First-principles data

According to r2SCAN meta-GGA, Sc3CuAu2Zn3 (space group P-62m) has an electric field gradient (EFG) V_zz at gold nuclei of 20.0 ×10²¹ V/m², an asymmetry parameter η of the Au EFG tensor of 0.00, an Au NQCC (absolute value) of 264 MHz and a maximum gold nuclear quadrupole resonance (NQR) frequency of 132 MHz.

At the r2SCAN meta-GGA level, La2PtCuSi4 (space group Amm2) shows an electric field gradient (EFG) V_zz at platinum nuclei of 4.20 ×10²¹ V/m² and an asymmetry parameter η of the Pt EFG tensor of 0.47.

At the r2SCAN meta-GGA level, GdOsB4 (space group Pbam) shows an electric field gradient (EFG) V_zz at osmium nuclei of 7.46 ×10²¹ V/m² and an asymmetry parameter η of the Os EFG tensor of 0.41.

According to r2SCAN+rVV10, Ba2AuZrTe5 (space group Cmc21) has an electric field gradient (EFG) V_zz at gold nuclei of -3.02 ×10²¹ V/m², an asymmetry parameter η of the Au EFG tensor of 0.07, an Au NQCC (absolute value) of 40.0 MHz and a maximum gold nuclear quadrupole resonance (NQR) frequency of 20.0 MHz.

According to r2SCAN meta-GGA, Ti2NbIr (space group P42/mmc) has an electric field gradient (EFG) V_zz at iridium nuclei of 6.40 ×10²¹ V/m², an asymmetry parameter η of the Ir EFG tensor of 0.48, an Ir NQCC (absolute value) of 126 MHz and a maximum iridium nuclear quadrupole resonance (NQR) frequency of 65.6 MHz.

According to r2SCAN meta-GGA, La2IrZn2 (space group C2/m) has an electric field gradient (EFG) V_zz at iridium nuclei of -25.2 ×10²¹ V/m², an asymmetry parameter η of the Ir EFG tensor of 0.22, an Ir NQCC (absolute value) of 497 MHz and a maximum iridium nuclear quadrupole resonance (NQR) frequency of 250 MHz.

At the r2SCAN meta-GGA level, Sc2NiAuC (space group P4/mmm) shows an electric field gradient (EFG) V_zz at gold nuclei of -7.54 ×10²¹ V/m², an asymmetry parameter η of the Au EFG tensor of 0.00, an Au NQCC (absolute value) of 99.8 MHz and a maximum gold nuclear quadrupole resonance (NQR) frequency of 49.9 MHz.

At the r2SCAN meta-GGA level, HgZnF6 (space group P-1) shows an electric field gradient (EFG) V_zz at mercury nuclei of -20.0 ×10²¹ V/m², an asymmetry parameter η of the Hg EFG tensor of 0.06, a Hg NQCC (absolute value) of 188 MHz and a maximum mercury nuclear quadrupole resonance (NQR) frequency of 93.8 MHz.

At the r2SCAN meta-GGA level, CaLaIrCu (space group Amm2) shows an electric field gradient (EFG) V_zz at lanthanum nuclei of -1.00 ×10²¹ V/m².

According to r2SCAN meta-GGA, YIrF7 (space group P21/c) has an electric field gradient (EFG) V_zz at iridium nuclei of -42.0 ×10²¹ V/m², an asymmetry parameter η of the Ir EFG tensor of 0.07, an Ir NQCC (absolute value) of 830 MHz and a maximum iridium nuclear quadrupole resonance (NQR) frequency of 415 MHz.

According to r2SCAN meta-GGA, RhIrPdPt (space group R3m) has an electric field gradient (EFG) V_zz at platinum nuclei of 1.29 ×10²¹ V/m² and an asymmetry parameter η of the Pt EFG tensor of 0.00.

At the r2SCAN meta-GGA level, TiV2Ir (space group P42/mmc) shows an electric field gradient (EFG) V_zz at iridium nuclei of -7.47 ×10²¹ V/m², an asymmetry parameter η of the Ir EFG tensor of 0.03, an Ir NQCC (absolute value) of 147 MHz and a maximum iridium nuclear quadrupole resonance (NQR) frequency of 73.8 MHz.

At the r2SCAN+rVV10 level, Hg2ZrS2 (space group P-3m1) shows an electric field gradient (EFG) V_zz at mercury nuclei of -1.74 ×10²¹ V/m², an asymmetry parameter η of the Hg EFG tensor of 0.00, a Hg NQCC (absolute value) of 16.3 MHz and a maximum mercury nuclear quadrupole resonance (NQR) frequency of 8.14 MHz.

At the r2SCAN meta-GGA level, CrCoPt2 (space group P4/mmm) shows an electric field gradient (EFG) V_zz at platinum nuclei of 10.2 ×10²¹ V/m² and an asymmetry parameter η of the Pt EFG tensor of 0.48.

According to r2SCAN meta-GGA, Sc4RhPt2 (space group R-3m) has an electric field gradient (EFG) V_zz at platinum nuclei of -2.29 ×10²¹ V/m² and an asymmetry parameter η of the Pt EFG tensor of 0.00.

At the r2SCAN meta-GGA level, HfIrGa (space group Pnma) shows an electric field gradient (EFG) V_zz at iridium nuclei of 24.5 ×10²¹ V/m² and an asymmetry parameter η of the Ir EFG tensor of 0.83.